Calculated properties

LAK on r2SCAN geometries run on amorphous InGaZnO_x (In/Ga/Zn molar ratio 2/1/3), O atom (bonded to 1 In, 1 Ga and 1 Zn; 3.34 Å from the defect) at an O vacancy (charge +2; the missing O was bonded to 2 In and 2 Zn; nearest metals In at 2.4 Å, In at 2.4 Å, Zn at 2.6 Å, Zn at 3.4 Å and Zn at 3.5 Å) (remark: such values missed their lab check; a learned potential made the glass) finished: ¹⁷O C_Q = 2.96 MHz
optB88-vdW on rev-vdW-DF2 geometries run on bare Ni(111) surface, ordered monolayer of the alkyne C10H18 (R-C≡CH → RCC* + ½ H2, R = octyl), 2-molecule cell, 5.5 molecules/nm² (remark: this kind of calculation missed its lab check; such changes were mostly too negative; noisy by about 0.05 eV) finished: work function change upon coating = -1.47 eV